Computed values

CH2CCH adsorbed on N/Ti-terminated TiN(100)
functional: rev-vdW-DF2
remark: this method missed its lab check
energy of formation from CH4(g) and H2(g): 4.12 eV

clean cobalt (0001) surface, reaction [C2H3O2]* + Hf(NMe2)4 → NMe2* + [C2H3O2]Hf(NMe2)3* (Hf(NMe2)4 = tetrakis(dimethylamido)hafnium) at a full inhibitor layer of acetic acid (bound by AcOH → C2H3O2* + ½ H2; 6.8 per nm²), supercell area 1.47 nm², p_gas = 10 Pa
functional: transition-state theory on optB88-vdW//r²SCAN+rVV10
remark: not checked against measurements; from a constrained structure, not a true saddle; the final products' energy is unknown; with estimated vibrations
log10 of the net rate per site in s⁻¹ at 150 °C, ignoring competing reactions: -33.4
log10 of the net rate per site in s⁻¹ at 250 °C, ignoring competing reactions: -28.1
log10 of the net rate per site in s⁻¹ at 350 °C, ignoring competing reactions: -24.4

the reaction Ti(CH3)2(Cp)* → Ti(CH3)(Cp)* + CH3* on C49-TiSi2(021)
functional: non-spin-polarized r²SCAN+rVV10//rev-vdW-DF2
remark: the same calculation in rev-vdW-DF2 missed its lab check; these minima needn't be the lowest
Ea (forward, from the last local minimum before the TS): 0.269 eV
intrinsic reverse barrier from the local minimum adjoining the transition state on the product side: 0.670 eV

clean RuAl(110) surface, O atom (bonded to H and O, and to Ru of the surface) of intact adsorbed H2O2, surface concentration Γ = 1.00 nm⁻²
functional: r²SCAN ΔSCF on r²SCAN+rVV10 geometries
remark: not checked against measurements; at best metastable, as a reacted form is lower
O 1s core-electron binding energy shift (ΔCEBE) relative to O bonded to H and O in the free H2O2 molecule, corrected by adding the adsorbate-free surface's work function: -2.93 eV
initial-state part of the O 1s shift (relative to O bonded to H and O in gaseous H2O2, after adding the adsorbate-free surface's work function): 1.58 eV
final-state (screening) part of the O 1s shift (relative to O bonded to H and O in gaseous H2O2, after adding the adsorbate-free surface's work function): -4.51 eV

amorphous In-Ga-Zn oxide (In:Ga:Zn = 1:2:1), H atom (neighbours Zn at 1.70 Å (which has 3 O), Zn at 1.71 Å (3 O); nearest O at 2.87 and 2.87 Å) at an O vacancy holding one H (charge +1; as H on metal; the missing O was bonded to 1 Ga and 3 Zn; nearest metals Zn at 1.7 Å, Zn at 1.9 Å, Zn at 2.1 Å, Ga at 2.7 Å and In at 3.5 Å)
functional: LAK on r²SCAN geometries
remark: such values missed their lab check, which had only other elements; a learned potential made the glass
²H NMR quadrupolar coupling parameter C_Q: 0.050 MHz
ηQ: 0.71

Nb2Be17 (R-3m), r2SCAN structure
functional: LAK + Boltzmann transport with a constant relaxation time
remark: the same calculation in r2SCAN missed its lab check on Hall coefficients for a constant mean free path
295 K ordinary Hall coeff. (low field, B along a, − for electrons, + for holes): 4.87 ×10⁻¹⁰ m³/C
low-field ordinary Hall coeff. (295 K, B ∥ c, n-type negative): 1.11 ×10⁻¹⁰ m³/C
ordinary RH at 295 K (low-field limit, directional average, negative if electron-like): 3.62 ×10⁻¹⁰ m³/C

c-In2O3, In vacancy defect, charge -2, spin 1/2, on the In site with 6 O at a mean 2.19 Å, about C1 symmetry, nucleus: In with 6 O at 2.13 to 2.23 Å, 4.71 Å from the atom with the most spin
functional: PBEsol on HSE06 geometries
remark: this charge is never the stable one; the isotropic part lacks core polarization
¹¹⁵In isotropic hyperfine constant: -24.8 MHz
anisotropic ¹¹⁵In hyperfine interaction constant b (A∥ = a + 2b): 1.08 MHz

cubic Y2O3 (Ia-3), Pd on Y's site, on the 8a site with 6 O neighbours at a mean 2.28 Å, with the pure elements as reservoirs
functional: r²SCAN with HSE06 band edges
remark: not checked against measurements
defect formation enthalpy with the Fermi energy at midgap: 9.36 eV
ground-state defect charge for EF − EV = Eg/2: -1 e